Calculated properties

| Formula | Symmetry | Theory | Result |
|---|---|---|---|
| La4IrGe3 | Pmm2 | r²SCAN | density of states at the Fermi level with spin-orbit coupling 0.77 per eV per atom |
| VRu2Pt | P4/mmm | r²SCAN | density of states at the Fermi level with spin-orbit coupling 0.79 per eV per atom; atomisation energy per atom including spin-orbit effects 5.82 eV/atom |
| Sc9C2Bi3 | P-3m1 | r²SCAN | density of states at the Fermi level with spin-orbit coupling 0.72 per eV per atom |
| Mg4Pt2In5 | P2/m | r²SCAN | density of states at the Fermi level with spin-orbit coupling 0.34 per eV per atom |
| La4AcN5 | Immm | r²SCAN | density of states at the Fermi level with spin-orbit coupling 0.03 per eV per atom |
| GaSn5 | Cmmm | r²SCAN | density of states at the Fermi level with spin-orbit coupling 0.52 per eV per atom |
| La8RuIr5 | I-4 | r²SCAN | density of states at the Fermi level with spin-orbit coupling 0.60 per eV per atom; atomisation energy per atom including spin-orbit effects 5.54 eV/atom |
| ordered Hf0.5Ti0.5Au | P4mm | r²SCAN | density of states at the Fermi level with spin-orbit coupling 0.49 per eV per atom |
| FeOTe | Cmmm | r²SCAN | density of states at the Fermi level with spin-orbit coupling 0.51 per eV per atom |
| Ta2PdGa3 | P63/mmc | r²SCAN | density of states at the Fermi level with spin-orbit coupling 0.34 per eV per atom |
| Hf3CrPt12 | P4/mmm | r²SCAN | density of states at the Fermi level with spin-orbit coupling 0.53 per eV per atom; atomisation energy per atom including spin-orbit effects 6.13 eV/atom |
| Ag3MnI2F6 | C2/m | r2SCAN+U | density of states at the Fermi level with spin-orbit coupling 0.40 per eV per atom |
| CoAlAm3S7 | P63 | r²SCAN | density of states at the Fermi level with spin-orbit coupling 0.87 per eV per atom |
| Am3N2 | P-3m1 | r2SCAN+rVV10 | density of states at the Fermi level with spin-orbit coupling 0.90 per eV per atom |
| WMoCr2 | P4/mmm | r²SCAN | density of states at the Fermi level with spin-orbit coupling 0.46 per eV per atom |
| Sr2RhPd4Sb3 | P-4m2 | r²SCAN | density of states at the Fermi level with spin-orbit coupling 0.72 per eV per atom |
| Ru2SbTe3 | Pm | r²SCAN | density of states at the Fermi level with spin-orbit coupling 0.28 per eV per atom |
| Sr3PtSn3 | C2/m | r²SCAN | density of states at the Fermi level with spin-orbit coupling 0.33 per eV per atom |
| Pt2Ag5Au5 | C2/m | r²SCAN | density of states at the Fermi level with spin-orbit coupling 0.26 per eV per atom |
| Hf2Ni2Be15 | R-3m | r²SCAN | density of states at the Fermi level with spin-orbit coupling 0.28 per eV per atom; atomisation energy per atom including spin-orbit effects 4.41 eV/atom |
| La2Pd4As3Te | P-4m2 | r²SCAN | density of states at the Fermi level with spin-orbit coupling 0.48 per eV per atom |
| Ba2Ag3SnBi4 | P-4m2 | r2SCAN+rVV10 | density of states at the Fermi level with spin-orbit coupling 0.24 per eV per atom |
| YIrSb | P-62m | r²SCAN | density of states at the Fermi level with spin-orbit coupling 0.47 per eV per atom |
| Ni12Pt3Cu | P4/mmm | r²SCAN | density of states at the Fermi level with spin-orbit coupling 1.12 per eV per atom; atomisation energy per atom including spin-orbit effects 4.68 eV/atom |